DFT results

Task: estimate the rev-vdW-DF2//r2SCAN+rVV10 result for a neutral As atom on P's site in InP (111)A (clean, 2x2 reconstruction) (surface cell area 1.80 nm²) (remark: r2SCAN+rVV10 missed its lab check).
Answer: energy of segregation from the sixth to the second atomic layer at a fourfold site, negative when favourable -0.09 eV, energy change on moving the atom from the sixth atomic layer to a threefold second-layer site, negative if favourable -0.26 eV and E(layer 4) − E(layer 6) -0.03 eV